We ran HSE06 on intermetallic Ru2PdAl2 (Fmm2) and found that its volume is 13.6 Å³/atom.
When the aluminum scandium nitride AlScN2 (C2/m) is calculated with PBEsol, the volume is 9.8 Å³/atom.
When the beryllium copper tin telluride BeCu2SnTe4 (I-42m) is calculated with HSE06, the volume is 27.1 Å³/atom.
When Rb4HClBr2 (P2/m) is calculated with LDA, the volume is 33.2 Å³/atom.